Simulation summary

When Sc on Nb's site in B-Nb2O5 [C2/c] is calculated with DD-RSH-CAM, the zero-phonon line for electron capture in charge state -1 is 2.92 eV, the relaxation energy for electron capture in charge state -1 is 1.76 eV, the average phonon energy for electron capture in charge state -1 is 53 meV, the lower-bound estimate of the Huang–Rhys parameter S for electron trapping in charge state -1 is 33.0, the classical electron capture barrier ΔEb (initial charge -1) is 0.19 eV and the free-to-bound emission peak (radiative electron capture, initial q = -1) is 1.17 eV.
We ran HSE06 on Ti_{La} in hexagonal lanthanum(III) oxide [P-3m1] (remark: this method missed its lab check on levels) and found that its zero-phonon line for hole capture in charge state 0 is 4.07 eV, its lattice relaxation energy for hole capture by the 0 charge state is 1.46 eV, its mean phonon energy of the q → q + 1 hole-capture transition with q = 0 is 68 meV, its lower limit on the Huang–Rhys factor for hole capture by a center of charge 0 is 21.6, its classical barrier height Eb for nonradiative h⁺ capture at q = 0 is 1.17 eV and its luminescence band maximum for radiative capture of a hole by the defect with charge 0 is 2.61 eV.
We ran r2SCAN with HSE06 band edges on W_{Al} in α-aluminum trifluoride [R-3c] and found that its zero-phonon line for hole capture in charge state 0 is 5.51 eV, its lattice relaxation energy for hole capture by the 0 charge state is 1.44 eV, its mean phonon energy of the q → q + 1 hole-capture transition with q = 0 is 83 meV, its lower limit on the Huang–Rhys factor for hole capture by a center of charge 0 is 17.4, its classical barrier height Eb for nonradiative h⁺ capture at q = 0 is 2.86 eV and its full width at half maximum of the emission band at room temperature for hole capture at charge 0 is 0.85 eV.
We ran HSE06 on P on N's site in GaAl7N8 [Cm] (an ordered alloy, on the 2a site with 3 Al + 1 Ga neighbours at a mean 1.91 Å) and found that its zero-phonon line for electron capture in charge state +1 is 4.36 eV, its relaxation energy for electron capture in charge state +1 is 0.63 eV, its average phonon energy for electron capture in charge state +1 is 70 meV, its lower-bound estimate of the Huang–Rhys parameter S for electron trapping in charge state +1 is 9.0, its classical electron capture barrier ΔEb (initial charge +1) is 5.51 eV and its free-to-bound emission peak (radiative electron capture, initial q = +1) is 3.73 eV.
When interstitial Ta in In3AlAs4 [P-43m] (an ordered alloy) is calculated with HSE06 (remark: a lower state may be missing; a charge may not be stable; this method missed its lab check on levels), the zero-phonon line for hole capture in charge state +2 is 0.66 eV, the lattice relaxation energy for hole capture by the +2 charge state is 0.38 eV, the mean phonon energy of the q → q + 1 hole-capture transition with q = +2 is 17 meV, the lower limit on the Huang–Rhys factor for hole capture by a center of charge +2 is 22.0 and the classical barrier height Eb for nonradiative h⁺ capture at q = +2 is 0.05 eV.
When Mo_{i} in cubic gallium(III) arsenide is calculated with r2SCAN with HSE06 band edges (remark: a lower state may be missing), the zero-phonon line for hole capture in charge state 0 is 0.76 eV, the lattice relaxation energy for hole capture by the 0 charge state is 0.17 eV, the mean phonon energy of the q → q + 1 hole-capture transition with q = 0 is 21 meV, the lower limit on the Huang–Rhys factor for hole capture by a center of charge 0 is 8.2, the classical barrier height Eb for nonradiative h⁺ capture at q = 0 is 0.51 eV and the full width at half maximum of the emission band at room temperature for hole capture at charge 0 is 0.23 eV.
When Zn_{i} in zincblende aluminium arsenide [F-43m] is calculated with r2SCAN with HSE06 band edges (remark: a lower state may be missing), the zero-phonon line for hole capture in charge state 0 is 1.24 eV, the lattice relaxation energy for hole capture by the 0 charge state is 0.16 eV, the mean phonon energy of the q → q + 1 hole-capture transition with q = 0 is 38 meV, the lower limit on the Huang–Rhys factor for hole capture by a center of charge 0 is 4.3, the classical barrier height Eb for nonradiative h⁺ capture at q = 0 is 1.78 eV and the full width at half maximum of the emission band at room temperature for hole capture at charge 0 is 0.23 eV.
We ran r2SCAN with HSE06 band edges + a polaron self-interaction correction on Sb on Ti's site in rutile TiO2 [P42/mnm] (remark: this method missed its lab check on levels) and found that its zero-phonon line for hole capture in charge state 0 is 3.17 eV, its lattice relaxation energy for hole capture by the 0 charge state is 0.66 eV, its mean phonon energy of the q → q + 1 hole-capture transition with q = 0 is 82 meV, its lower limit on the Huang–Rhys factor for hole capture by a center of charge 0 is 8.1, its classical barrier height Eb for nonradiative h⁺ capture at q = 0 is 2.40 eV and its full width at half maximum of the emission band at room temperature for hole capture at charge 0 is 0.57 eV.
We ran r2SCAN with HSE06 band edges on Hf_{Ga} in CuAu-ordered GaAlAs2 (ordered alloy) (remark: this method missed its lab check on levels) and found that its zero-phonon line for hole capture in charge state 0 is 1.45 eV, its lattice relaxation energy for hole capture by the 0 charge state is 0.10 eV and its full width at half maximum of the emission band at room temperature for hole capture at charge 0 is 0.17 eV.
We ran r2SCAN with HSE06 band edges on Pt_{Si} in tetragonal GeSi3 [P-4m2] (ordered alloy, 1c site with 4 Si nearest neighbors at an average distance of 2.36 Å) (remark: this method missed its lab check on levels) and found that its zero-phonon line for electron capture in charge state +1 is 0.59 eV.
When interstitial Si in ZrO2 [Pca21] is calculated with HSE06 (remark: a lower state may be missing; a charge may not be stable; this method missed its lab check on levels), the zero-phonon line for hole capture in charge state +1 is 4.29 eV, the lattice relaxation energy for hole capture by the +1 charge state is 0.64 eV, the luminescence band maximum for radiative capture of a hole by the defect with charge +1 is 3.65 eV and the full width at half maximum of the emission band at room temperature for hole capture at charge +1 is 0.54 eV.
We ran r2SCAN with HSE06 band edges on P on Mg's site in rutile MgF2 [P42/mnm] and found that its zero-phonon line for hole capture in charge state 0 is 6.10 eV, its lattice relaxation energy for hole capture by the 0 charge state is 2.84 eV, its mean phonon energy of the q → q + 1 hole-capture transition with q = 0 is 42 meV, its lower limit on the Huang–Rhys factor for hole capture by a center of charge 0 is 68.4, its classical barrier height Eb for nonradiative h⁺ capture at q = 0 is 0.93 eV and its full width at half maximum of the emission band at room temperature for hole capture at charge 0 is 0.99 eV.
When Sr_{Sn} in inverse spinel dizinc stannate [P4122] is calculated with HSE06 (remark: a charge may not be stable), the zero-phonon line for electron capture in charge state -1 is 1.93 eV, the relaxation energy for electron capture in charge state -1 is 1.10 eV, the average phonon energy for electron capture in charge state -1 is 48 meV, the lower-bound estimate of the Huang–Rhys parameter S for electron trapping in charge state -1 is 23.2, the classical electron capture barrier ΔEb (initial charge -1) is 0.15 eV and the free-to-bound emission peak (radiative electron capture, initial q = -1) is 0.82 eV.
We ran HSE06 on Re_{C} in 4H-carborundum (Wyckoff 2a site, 4-fold coordinated by Si, mean neighbour distance 1.89 Å) and found that its zero-phonon line for hole capture in charge state 0 is 1.77 eV, its lattice relaxation energy for hole capture by the 0 charge state is 0.40 eV, its mean phonon energy of the q → q + 1 hole-capture transition with q = 0 is 69 meV, its lower limit on the Huang–Rhys factor for hole capture by a center of charge 0 is 5.8, its classical barrier height Eb for nonradiative h⁺ capture at q = 0 is 1.16 eV and its luminescence band maximum for radiative capture of a hole by the defect with charge 0 is 1.37 eV.
When As on Al's site in α-Al2O3 [R-3c] is calculated with r2SCAN with HSE06 band edges, the zero-phonon line for electron capture in charge state +2 is 4.28 eV, the relaxation energy for electron capture in charge state +2 is 2.05 eV, the average phonon energy for electron capture in charge state +2 is 91 meV, the lower-bound estimate of the Huang–Rhys parameter S for electron trapping in charge state +2 is 22.4, the classical electron capture barrier ΔEb (initial charge +2) is 0.61 eV and the PL band width W(300 K) for electron capture by the +2 state is 1.05 eV.
When Ge_{Te} in alpha-molybdenum(IV) telluride is calculated with DD-RSH-CAM (remark: a lower state may be missing), the zero-phonon line for hole capture in charge state -1 is 0.89 eV, the lattice relaxation energy for hole capture by the -1 charge state is 0.37 eV, the mean phonon energy of the q → q + 1 hole-capture transition with q = -1 is 14 meV, the lower limit on the Huang–Rhys factor for hole capture by a center of charge -1 is 27.1, the classical barrier height Eb for nonradiative h⁺ capture at q = -1 is 0.19 eV and the luminescence band maximum for radiative capture of a hole by the defect with charge -1 is 0.53 eV.
When C_{Se} in zincblende zinc(II) selenide is calculated with DD-RSH-CAM, the zero-phonon line for hole capture in charge state -2 is 1.71 eV, the lattice relaxation energy for hole capture by the -2 charge state is 0.48 eV, the mean phonon energy of the q → q + 1 hole-capture transition with q = -2 is 33 meV, the lower limit on the Huang–Rhys factor for hole capture by a center of charge -2 is 14.6, the classical barrier height Eb for nonradiative h⁺ capture at q = -2 is 0.80 eV and the luminescence band maximum for radiative capture of a hole by the defect with charge -2 is 1.24 eV.
We ran DD-RSH-CAM on Nb_{Ti} in tetragonal lead titanium oxide [P4mm] (remark: this method missed its lab check on levels) and found that its zero-phonon line for hole capture in charge state 0 is 3.08 eV, its lattice relaxation energy for hole capture by the 0 charge state is 1.02 eV, its mean phonon energy of the q → q + 1 hole-capture transition with q = 0 is 84 meV, its lower limit on the Huang–Rhys factor for hole capture by a center of charge 0 is 12.1, its classical barrier height Eb for nonradiative h⁺ capture at q = 0 is 1.05 eV and its luminescence band maximum for radiative capture of a hole by the defect with charge 0 is 2.07 eV.
When C_{i} in diamond-cubic germanium is calculated with r2SCAN with HSE06 band edges (remark: an unsure finite-size correction; a lower state may be missing; a charge may not be stable; this method missed its lab check on levels), the zero-phonon line for electron capture in charge state +1 is 0.41 eV.
When Ga_{Ti} in rhombohedral barium titanium oxide is calculated with r2SCAN with HSE06 band edges + a polaron self-interaction correction (remark: a charge may not be stable; this method missed its lab check on levels), the zero-phonon line for electron capture in charge state 0 is 3.40 eV, the relaxation energy for electron capture in charge state 0 is 0.86 eV, the average phonon energy for electron capture in charge state 0 is 54 meV, the lower-bound estimate of the Huang–Rhys parameter S for electron trapping in charge state 0 is 15.8, the classical electron capture barrier ΔEb (initial charge 0) is 1.89 eV and the PL band width W(300 K) for electron capture by the 0 state is 0.57 eV.
We ran r2SCAN with HSE06 band edges on Ti on Mg's site in MgZn7Se8 [F-43m] (an ordered alloy) (remark: this method missed its lab check on levels) and found that its zero-phonon line for hole capture in charge state 0 is 1.64 eV, its lattice relaxation energy for hole capture by the 0 charge state is 0.27 eV, its mean phonon energy of the q → q + 1 hole-capture transition with q = 0 is 25 meV, its lower limit on the Huang–Rhys factor for hole capture by a center of charge 0 is 11.0, its classical barrier height Eb for nonradiative h⁺ capture at q = 0 is 1.71 eV and its full width at half maximum of the emission band at room temperature for hole capture at charge 0 is 0.29 eV.
We ran DD-RSH-CAM on Rh_{Si} in α-trisilicon tetranitride (6c site, 4-fold coordinated by nitrogen, average site–N distance 1.74 Å) and found that its zero-phonon line for hole capture in charge state -2 is 4.23 eV, its lattice relaxation energy for hole capture by the -2 charge state is 1.01 eV, its mean phonon energy of the q → q + 1 hole-capture transition with q = -2 is 84 meV, its lower limit on the Huang–Rhys factor for hole capture by a center of charge -2 is 12.1, its classical barrier height Eb for nonradiative h⁺ capture at q = -2 is 2.56 eV and its luminescence band maximum for radiative capture of a hole by the defect with charge -2 is 3.22 eV.
When Be on C's site in C [Fd-3m] is calculated with r2SCAN with HSE06 band edges (remark: an unsure finite-size correction), the zero-phonon line for electron capture in charge state -1 is 2.92 eV, the relaxation energy for electron capture in charge state -1 is 0.24 eV, the average phonon energy for electron capture in charge state -1 is 136 meV, the lower-bound estimate of the Huang–Rhys parameter S for electron trapping in charge state -1 is 1.8, the classical electron capture barrier ΔEb (initial charge -1) is 7.52 eV and the PL band width W(300 K) for electron capture by the -1 state is 0.43 eV.
When Sn on Nb's site in ferroelectric LiNbO3 [R3c] is calculated with DD-RSH-CAM (remark: a charge may not be stable; this method missed its lab check on levels), the zero-phonon line for electron capture in charge state 0 is 4.28 eV, the relaxation energy for electron capture in charge state 0 is 1.70 eV, the average phonon energy for electron capture in charge state 0 is 55 meV, the lower-bound estimate of the Huang–Rhys parameter S for electron trapping in charge state 0 is 31.1, the classical electron capture barrier ΔEb (initial charge 0) is 0.98 eV and the free-to-bound emission peak (radiative electron capture, initial q = 0) is 2.58 eV.
We ran HSE06 on Na_{Al} in monoclinic ScAl7N8 [Cm] (ordered compound, not a random alloy, Wyckoff site 2a, 4 × N at d_avg = 1.91 Å) (remark: a lower state may be missing; a charge may not be stable) and found that its zero-phonon line for electron capture in charge state -1 is 3.64 eV, its relaxation energy for electron capture in charge state -1 is 0.76 eV, its average phonon energy for electron capture in charge state -1 is 75 meV, its lower-bound estimate of the Huang–Rhys parameter S for electron trapping in charge state -1 is 10.1, its classical electron capture barrier ΔEb (initial charge -1) is 2.73 eV and its free-to-bound emission peak (radiative electron capture, initial q = -1) is 2.88 eV.
We ran r2SCAN with HSE06 band edges on Ti_{i} in cubic yttrium(III) oxide [Ia-3] (remark: a lower state may be missing; an unsure finite-size correction) and found that its zero-phonon line for hole capture in charge state +2 is 2.94 eV, its lattice relaxation energy for hole capture by the +2 charge state is 1.16 eV, its mean phonon energy of the q → q + 1 hole-capture transition with q = +2 is 55 meV, its lower limit on the Huang–Rhys factor for hole capture by a center of charge +2 is 21.0, its classical barrier height Eb for nonradiative h⁺ capture at q = +2 is 0.68 eV and its full width at half maximum of the emission band at room temperature for hole capture at charge +2 is 0.67 eV.
When In_{Mo} in 2H-molybdenum(IV) selenide is calculated with HSE06 (remark: not checked against measurements), the zero-phonon line for electron capture in charge state 0 is 0.89 eV, the relaxation energy for electron capture in charge state 0 is 0.04 eV, the free-to-bound emission peak (radiative electron capture, initial q = 0) is 0.86 eV and the PL band width W(300 K) for electron capture by the 0 state is 0.10 eV.
When La_{Al} in YAG (yttrium aluminum garnet) [Ia-3d] (Wyckoff 16a site, 6-fold coordinated by O, mean neighbour distance 1.92 Å) is calculated with r2SCAN with HSE06 band edges + a polaron self-interaction correction, the zero-phonon line for electron capture in charge state +1 is 5.30 eV, the relaxation energy for electron capture in charge state +1 is 1.44 eV, the average phonon energy for electron capture in charge state +1 is 64 meV, the lower-bound estimate of the Huang–Rhys parameter S for electron trapping in charge state +1 is 22.5, the classical electron capture barrier ΔEb (initial charge +1) is 2.59 eV and the PL band width W(300 K) for electron capture by the +1 state is 0.78 eV.
We ran r2SCAN with HSE06 band edges on Ti_{i} in triclinic hafnium zirconate [P-1] (ordered alloy) (remark: a lower state may be missing; an unsure finite-size correction) and found that its zero-phonon line for electron capture in charge state +4 is 2.95 eV, its relaxation energy for electron capture in charge state +4 is 1.15 eV, its average phonon energy for electron capture in charge state +4 is 64 meV, its lower-bound estimate of the Huang–Rhys parameter S for electron trapping in charge state +4 is 17.9, its classical electron capture barrier ΔEb (initial charge +4) is 0.70 eV and its PL band width W(300 K) for electron capture by the +4 state is 0.70 eV.
We ran DD-RSH-CAM on Bi_{Mg} in rocksalt magnesia (remark: a charge may not be stable) and found that its zero-phonon line for electron capture in charge state +2 is 5.44 eV, its relaxation energy for electron capture in charge state +2 is 1.34 eV, its average phonon energy for electron capture in charge state +2 is 88 meV, its lower-bound estimate of the Huang–Rhys parameter S for electron trapping in charge state +2 is 15.2, its classical electron capture barrier ΔEb (initial charge +2) is 3.14 eV and its free-to-bound emission peak (radiative electron capture, initial q = +2) is 4.10 eV.
When Rh on Ga's site in ZnInGaO4 [R3m] is calculated with DD-RSH-CAM, the zero-phonon line for electron capture in charge state +1 is 2.61 eV, the relaxation energy for electron capture in charge state +1 is 0.86 eV, the average phonon energy for electron capture in charge state +1 is 78 meV, the lower-bound estimate of the Huang–Rhys parameter S for electron trapping in charge state +1 is 11.1, the classical electron capture barrier ΔEb (initial charge +1) is 0.89 eV and the free-to-bound emission peak (radiative electron capture, initial q = +1) is 1.75 eV.
When Ca on B's site in h-BN [P63/mmc] is calculated with HSE06 (remark: not checked against measurements), the zero-phonon line for electron capture in charge state 0 is 3.22 eV, the relaxation energy for electron capture in charge state 0 is 0.69 eV, the average phonon energy for electron capture in charge state 0 is 122 meV, the classical electron capture barrier ΔEb (initial charge 0) is 2.32 eV, the free-to-bound emission peak (radiative electron capture, initial q = 0) is 2.53 eV and the PL band width W(300 K) for electron capture by the 0 state is 0.69 eV.